Calculated properties

At the r²SCAN+rVV10 level, Na3Sc2PuTe6 in C2/m shows a distance to the next valence band of its spin of 0.12 eV. According to r²SCAN+rVV10, Th₆RuTe₂ in P6̄2m has a field gradient Vzz (Ru) of 9.04 ×10²¹ V/m², a field gradient's asymmetry (Ru) of 0.00, a quadrupole coupling size (Ru) of 101 MHz, a highest NQR line (Ru) of 30.2 MHz, a field gradient Vzz (Te) of -7.39 ×10²¹ V/m² and a field gradient's asymmetry (Te) of 0.00. According to r2SCAN meta-GGA, Lu₃(SeO₃)₄F in P6₃ has an electron density of states mass of 7.1 m_e, an effective density of conduction states at 300 K of 4.7e+20 per cm³, a distance to the next conduction band of 0.00 eV, a hole mass of 7.8 m_e, a hole density of states mass of 8.2 m_e and an effective density of valence states at 300 K of 5.9e+20 per cm³. According to r²SCAN+rVV10, C₁₂H₁₃N₃O₆ in P2₁ has an electron density of states mass of 9.0 m_e, an effective density of conduction states at 300 K of 6.7e+20 per cm³, a distance to the next conduction band of 0.00 eV, a hole mass of 9.4 m_e, a hole density of states mass of 7.2 m_e and an effective density of valence states at 300 K of 4.9e+20 per cm³. At the r²SCAN+U level, YbMnO3 in P63cm shows an energy of formation of -2.8 eV/atom. According to r²SCAN+rVV10 shifted to the HSE06 gap, Sr₄GeAs₄ in P4₂/nmc has a refractive index at long wavelengths of 2.97, an electronic permittivity of 8.83, a refractive index at 589 nm of 3.45, a birefringence at long wavelengths of 0.048, a birefringence at 589 nm of 0.014 and an onset of direct absorption at 1 per μm of 1.30 eV. According to r2SCAN meta-GGA, La₂Ni₄SbAs₃ in P4̄m2 has a plasma frequency of 3.46 eV, a rms Fermi velocity of 4.47 ×10⁵ m/s, a resistivity times mean free path of 19.6 ×10⁻¹⁶ Ω m², a lowest plasma frequency of 2.75 eV, a highest plasma frequency of 3.77 eV and a resistivity times mean free path along best axis of 16.1 ×10⁻¹⁶ Ω m². At the r2SCAN meta-GGA level, Cu₃Zn₂Al₂ in R3̄m shows an interband ε2 (3 eV) of 14 and an interband ε2 (5 eV) of 5.0.